Simulation summary

formula	symmetry	functional	remark	result
Y$_3$AlO$_6$	Cmc2$_1$	DFT-r2SCAN	-	K$_0$ 152 GPa
Ho4Sb3Te	Pm-3m	r²SCAN+rVV10	4f moments left out	magnetic moment per atom 0.00 Bohr magnetons per atom